DFT results

Calculations on a (010)-oriented surface of BaPd2SnSb (P21/m) (film thickness 4.7 Å) with PBEsol yield a work function of 3.65 eV. With vdW-DF3-opt2, we obtain for a (010)-oriented surface of KNa2P (Pmmn) (film thickness 9.6 Å) an ionization energy of 2.88 eV. Calculations on Ag at the Cu position (Ag_{Cu}) in TiNi4Cu (F-43m) (1/4 substitution) with r2SCAN yield a density of states within about 0.4 eV of the Fermi level of 0.701 states/eV per atom. Calculations on a (10-10)-oriented surface of Pt3GeBi5 (P31m) (film thickness 22.7 Å) with HSE12 (remark: doubtful: it includes the strain energy of another functional's geometry) yield a surface energy of 0.65 J/m2. With HSE06, we obtain for a neutral W-on-Mo antisite defect (W_{Mo}) in a sheet of WMoSe2Te2 (36 atoms per supercell) an ionization energy of 5.24 eV. Calculations on a neutral Ti-on-Ru antisite defect (Ti_{Ru}) (next to 2 Al and 6 Ti) in Ti5Ru6Al (Immm) (24 atoms per supercell) with HISS (remark: doubtful: the average over energy may be far from the value at the Fermi level itself, and can even change the other way) yield a density of states within about 0.4 eV of the Fermi level of 0.245 states/eV per atom. With LDA, we obtain for In3Ga3S2Te4 (Cm) a calculated widest gap near the Fermi level of 0.794 eV and a calculated gap between filled and empty levels of 0.794 eV. With PBEsol, we obtain for Fe6Co4PtNi (Amm2) a density of states within about 0.4 eV of the Fermi level of 0.965 states/eV per atom, a spin polarisation near the Fermi level of -56.80 % and a largest spin moment on one atom of 2.733 μB. Calculations on Ta2NbSe3 (R32) with PBEsol yield a bulk modulus of 175 GPa. Calculations on a (110)-oriented surface of Fe2PtPdNi2 (P4/mmm) (film thickness 5.6 Å) with r2SCAN (remark: doubtful) yield a spin polarisation near the Fermi level of -69.67 %. With r2SCAN+SOC, we obtain for NbZnGa (P4/nmm) a calculated band gap of 0.00 eV. With r2SCAN, we obtain for Nb4Ru4C3N (I4mm) a bulk modulus of 294 GPa. Calculations on a (100)-oriented surface of SrAc2S2H4 (I4/mmm) (film thickness 8.3 Å) with r2SCAN yield a surface energy of 0.87 J/m2. Calculations on La4AsPSe2 (C2) with PET-OMAD-S (machine-learned potential) yield an energy of formation of -1.72 eV/atom. With HSE06, we obtain for Cd3Zn2S3Se2 (Imm2) a calculated widest gap near the Fermi level of 1.945 eV and a calculated gap between filled and empty levels of 1.945 eV. Calculations on W2RuSe4 (P-1) with r2SCAN yield a calculated band gap of 0.63 eV.